First-principles data

compound & system & functional & hole mobility at 600 K (AMSET) [cm2/V·s] & AMSET-calculated p-type mobility at 600 K along the axis with the second-highest mobility [cm2/V·s] & fraction of hole scattering due to polar phonons in the pure crystal at 600 K [%] & 1/τ_POP (holes, pure crystal, 600 K) [per ps] & AMSET-calculated mobility at 600 K for a hole concentration of 10¹⁹ cm⁻³ [cm2/V·s] & p-type conductivity at p = 10¹⁹ cm⁻³ and 600 K (AMSET) [S/cm] \\
\hline
chalcopyrite CuAlTe2 & temperature: 600, bands: hse06, carriers: holes, doping: 19 & AMSET without the carriers' screening of phonons (r2SCAN's bands fitted to HSE06's, with spin-orbit coupling) & 74 & 72 & 93 & 41.0 & 49 & 78 \\